Simulation summary

single calcium adatom on the calcium-terminated (010) face of CrB-structured CaSi, lowest-energy termination, no surface reconstruction | PBEsol (remark: the same calculation in r2SCAN missed its lab check on pure metals' adatoms) | E$_m$ (∥ [001]): 0.36 eV | Arrhenius activation energy for diffusion (formation + migration) in direction [001], stoichiometric material at 300 °C: 2.06 eV | activation energy for migration across [001]: 0.65 eV | effective diffusion barrier across [001], formation energy plus migration barrier, stoichiometric crystal at 300 °C: 2.35 eV